Calculated properties

When C2/c Nb2O5(100) on R-3m Sr3P2O8(0001) is calculated with r2SCAN+rVV10, the interface separation energy is 0.571 J/m2, the shortest distance across the interface is 2.67 angstrom and the interface dipole is 0.710 eV. When Bi(0001) on MgCO3(10−14) (calcite structure) is calculated with r2SCAN+rVV10 (remark: this method failed a lab check: a work of adhesion's change between two substrates), the work of interfacial separation per unit area is 0.260 J/m2, the min(W_sep, 2γ_metal) is 0.261 J/m2 and the wetting angle is 99.3 °. We ran r2SCAN+rVV10 with HSE06 band edges on Cm AlGa3N4(010) [wurtzite (11-20)] on P3121 GeO2(10-10) and found that its VBM of AlGa3N4 relative to GeO2 is 1.19 eV and its CBM of AlGa3N4 relative to GeO2 is -0.510 eV. We ran r2SCAN+rVV10 on CoPt(001) on Rb2PtC2(10-10) and found that its shortest distance across the interface is 3.60 angstrom and its interface dipole is 3.30 eV. We ran r2SCAN+rVV10 with HSE06 band edges on hexagonal MoS2(0001) with a bcc W(110) overlayer (remark: this method failed a lab check: a barrier's change between two metals on one substrate) and found that its barrier height ΦBn is 0.697 eV and its barrier height ΦBp is 0.749 eV. When F-43m InP(100) on Pnma CuSbS2(001) is calculated with r2SCAN+rVV10, the interface separation energy is 0.655 J/m2, the shortest distance across the interface is 2.59 angstrom and the interface dipole is 0.228 eV. We ran r²SCAN on Ca0.5Zr0.5O1.09N0.27 in contact with 4H-SiC (remark: a learned potential made the glass) and found that its density of the dielectric is 4.04 g/cm3 and its electronic contribution to the insulator's dielectric constant is 4.20. We ran r2SCAN+rVV10 with HSE06 band edges on a WSTe/MoTeS heterobilayer (remark: unreliable, as it has next to no gap) and found that its CBM of WSTe relative to MoTeS is 1.31 eV. When chalcopyrite BeSnAs2 is calculated with HSE06 with spin-orbit coupling where it matters, at 300 K, the density of states effective mass of holes calculated with the HSE06 hybrid functional is 0.29 m0. We ran r2SCAN+rVV10 on Sn(101) on NbAs2(10-1), fit 2 and found that its interface separation energy is 1.08 J/m2, its shortest distance across the interface is 2.72 angstrom and its Φ(Sn) − Φ(NbAs2) is -1.03 eV. We ran r2SCAN+rVV10 on Mo(110) on cubic CdSe(110), fit 3 (remark: this method failed a lab check: work of separation) and found that its interface separation energy is 1.92 J/m2. When Cu(100) on TiO2(112) (I41/amd) is calculated with r2SCAN+rVV10 (remark: this method failed a lab check: work of separation), the interface separation energy is 0.829 J/m2.